First-principles data

[PBE+D3(BJ)] rhombohedral CuScPCl (R3m) (remark: doubtful): near-Fermi-level density of states (DOS, window half-width ≈ 0.2 eV) = 0.662 states/eV per atom
[PBEsol] cubic K4SnTe4 (P-43m) (remark: doubtful): average electronic part of the relative permittivity = 5.073, static refractive index n(0) averaged over directions = 2.252